Simulation summary

1. amorphous HfO2 with 6.7 OH per nm², recoil ejection of Hf from the surface, kick along the outward normal to the Hf atom, which has 7 Hf-O bonds to the surface and lies 4.27 Å below the highest atom, 1.19 nm² cell at 0 K, one trajectory after a recoil of 27.55 eV, the departing fragment being the kicked atoms with any ligands that hung on them, less any that have broken away: r2SCAN molecular dynamics (remark: a learned potential made the glass) force pulling the departing fragment back (at 221.8 fs) 0.97 eV/Å, force pulling the departing fragment back (at 248.8 fs) 2.30 eV/Å